Simulation summary

rev-vdW-DF2 on r2SCAN+rVV10 geometries gives one Ar atom in SiN:H (amorphous, H content 20 at.%, model Si44N62H26) (in a ring of 7 Si and 7 N atoms at the bottleneck of a single cell, with a closest contact of 2.01 Å (Ar–H), centered 1.12 Å from the nearest atom in the unperturbed amorphous structure) (remark: not checked against measurements; the glass is a bond-switching model) an activation energy for permeation, from the gas phase to the top of the easiest path through the glass of 5.17 eV and an overall diffusion barrier along the optimal minimum-energy path (MEP) through the glass, referenced to the lowest-energy site of 4.63 eV.

ωB97M-V//r2SCAN+rVV10 predicts that Hf(NEt2)4 adsorbed on amorphous SiO2 with 4.1 OH per nm² (coverage 0.34 per nm², reacted: HfC16H41N4 (with H from the surface, on O)) (remark: the same calculation in r2SCAN+rVV10 missed its lab check; one small patch, and a learned potential made the glass; the surface is metastable, as it has a lower form; other products may be lower) has an E_ads for reactive adsorption from the gas phase (negative if exothermic) of -2.54 eV.

DLPNO-CCSD(T)/CBS//B3LYP-D4 plus ωB97M-V/SMD solvation predicts that the reaction of OH⁻(aq) with the low-k SiOCH model cluster Si(CH3)2(OH)-OSiH3 that cleaves the Si–O bond (microsolvated by 3 extra waters, 1 mol/L etchant, associative route) (remark: this method missed its lab check) has an effective activation Gibbs energy at 25 °C (maximum rise above the lowest preceding minimum, reactants included) of 67.8 kJ mol⁻¹ and a decadic logarithm of the Eyring–Polanyi rate per bond in s⁻¹ at 25 °C with etchant at 1 mol dm⁻³ of 0.9.

transition-state theory on RPBE//r2SCAN+rVV10 gives the reaction C2H4(g) → C2H4* (addition to dangling bonds; one C atom bonds to each site) at two neighbouring top atoms (bare C and bare C) on 4H-SiC(000-1) that is otherwise covered with H (periodic surface cell, 0.98 nm²) (remark: r2SCAN+rVV10 missed its lab check on barriers; a spin crossing wasn't calculated; its electronic state is in doubt) a log rate (base 10, s⁻¹ per free site) with the gas at 1 Torr as the initial state, at 1100 °C of 0.9, a log rate (base 10, s⁻¹ per free site) with the gas at 1 Torr as the initial state, at 1350 °C of 1.2 and a log rate (base 10, s⁻¹ per free site) with the gas at 1 Torr as the initial state, at 1600 °C of 1.5.

DFT-HSE06 predicts that a substitutional Ti impurity in silicon (most stable configuration of each charge state) has a lowest eigenvalue of the elastic dipole tensor in charge state -1, with the Fermi level at the VBM (positive for lattice expansion) of 5.3 eV, a middle principal elastic dipole moment at charge -1, Fermi level at VBM (sign convention: positive expands the crystal) of 5.3 eV and a largest eigenvalue of the defect force-dipole tensor at charge -1, with the Fermi level at the valence band edge (positive when the defect expands the lattice) of 8.1 eV.

rev-vdW-DF2 predicts that a parallel bilayer of WSe2 sliding from AbA BcB to AbA CaC stacking (under a vertical pressure of 4 GPa, sites lettered from the bottom, anions in capitals) (remark: not checked against measurements; sensitive to the choice of valence shells) has an E_barrier for interlayer sliding of 41.88 meV per unit cell, an area-normalized sliding barrier of 4.444 meV Å⁻² and a τ_max for interlayer sliding of 1172 MPa.

RPBE//rev-vdW-DF2 gives AlF* on Rh(111) (cell cross-section 1.01 nm^2) (remark: not checked against measurements) an average chemisorption or physisorption energy per adsorbate at 1.0 per nm², negative if bound of -2.78 eV, an average chemisorption or physisorption energy per adsorbate at 7.9 per nm², negative if bound of -3.07 eV, an average chemisorption or physisorption energy per adsorbate at 8.9 per nm², negative if bound of -3.00 eV, an average chemisorption or physisorption energy per adsorbate at 11.9 per nm², negative if bound of -2.88 eV, an average chemisorption or physisorption energy per adsorbate at 13.9 per nm², negative if bound of -2.57 eV and an average chemisorption or physisorption energy per adsorbate at 14.9 per nm², negative if bound of -2.39 eV.

ωB97M-V//ωB97X-D3(BJ) gives the gas-phase dissociation HfMeCl⁺ → HfCl⁺ + CH3 (remark: not checked against measurements; spin-contaminated) a dissociation energy at 0 K of 3.07 eV.